Within HSE06, an extra O atom on the surface of free-standing puckered monolayer SnSe (remark: the same atoms are lower as another defect; depends on the cell's size; not checked against measurements) is found to have a defect formation energy in the neutral charge state, with the chemical potential set by O$_2$ gas of -0.68 eV. Sc substitutional at the Mo site of freestanding single-layer 2H-MoSe$_2$ was studied in r2SCAN+rVV10 (remark: not checked against measurements), where its neutral defect formation energy referenced to hcp Sc and bcc Mo equals -0.24 eV.